First-principles data

crystal, method, remark, thermochemical threshold Eth(0 K) [eV]
gas-phase dissociative ionization e⁻ + MoO2Cl(NEt2) → MoO2(NEt2)⁺ + Cl + 2 e⁻, PBE0-D3(BJ)//ωB97X-D3(BJ), not checked against measurements, 12.14
gas-phase dissociative electron attachment e⁻ + TiCpF2 → TiF2 + Cp⁻, ωB97M-V//ωB97X-D3(BJ), not checked against measurements, 2.33
"dissociative electron ionisation of an isolated CHCl₃ molecule giving neutral CHCl₂, Cl⁺ and 2 outgoing electrons", PBE0-D3(BJ)//ωB97X-D3(BJ), -, 16.03
gas-phase dissociative ionization e⁻ + Si(NEt2)2 → Si(NEt2) + NEt2⁺ (rearranged) + 2 e⁻, r2SCAN-D4//ωB97X-D3(BJ), not checked against measurements, 8.44